Computed values

crystal; space group; system; method; remark; result
Ca5Sn2Sb; Fmmm; -; r²SCAN; -; "a 11.52 Å; lattice constant b 11.52 Å; lattice parameter c 15.08 Å"
strontium orthosilicate; Fddd; tin substitutional on silicon, substitution level 1/6; r²SCAN; -; "a 6.489 Å; lattice constant b 10.32 Å; lattice parameter c 12.98 Å; average of the 4 shortest interatomic distances from the doping site 1.947 Å; ΔV/V (per-atom volumes) 2.742 %"
AlRuMnTi; F-43m; cobalt substitutional on manganese, substitution level 1/8; r²SCAN; doubtful; "a 6.055 Å; average of the 8 shortest interatomic distances from the doping site 2.571 Å; ΔV/V (per-atom volumes) -2.523 %"
Ta2ZnN4; Fd-3m; sulfur substitutional on nitrogen, substitution level 1/32; r²SCAN; -; "a 8.775 Å; average of the 4 shortest interatomic distances from the doping site 2.425 Å; ΔV/V (per-atom volumes) 1.630 %"
Cr8Mo; I4/mmm; -; r²SCAN; -; "a 8.616 Å; lattice parameter c 2.873 Å; ρ_calc 7.971 g/cm³; mean NN distance 2.436 Å; separation of the closest pair of atoms 2.397 Å"
Ca2SF2; P-3m1; -; r²SCAN; -; "a 3.916 Å; lattice parameter c 6.498 Å; ρ_calc 2.890 g/cm³; mean NN distance 2.434 Å; separation of the closest pair of atoms 2.339 Å"
wadsleyite (magnesium orthosilicate); Imma; chromium substitutional on silicon, substitution level 1/4; HSE; -; "a 5.725 Å; lattice constant b 11.54 Å; lattice parameter c 8.285 Å; average of the 4 shortest interatomic distances from the doping site 1.775 Å; ΔV/V (per-atom volumes) 1.935 %"
Cu3LaO4; Pm-3n; zinc substitutional on copper, substitution level 1/12; r²SCAN; -; "a 5.753 Å; average of the 4 shortest interatomic distances from the doping site 2.043 Å; ΔV/V (per-atom volumes) 0.581 %"
ordered InP0.375As0.625; P3m1; -; r²SCAN; -; "a 4.257 Å; lattice parameter c 27.98 Å"
Pt5Ti3; P4/mmm; -; r²SCAN; -; "a 3.317 Å; lattice parameter c 11.36 Å"
Nb2HfCN2; I4mm; phosphorus substitutional on carbon, substitution level 1/5; r²SCAN; -; "a 3.187 Å; lattice parameter c 13.82 Å; average of the 6 shortest interatomic distances from the doping site 2.433 Å; ΔV/V (per-atom volumes) 3.513 %"
In6GaPAs6; Cm; -; r²SCAN; -; "a 7.374 Å; lattice constant b 4.256 Å; lattice parameter c 24.48 Å"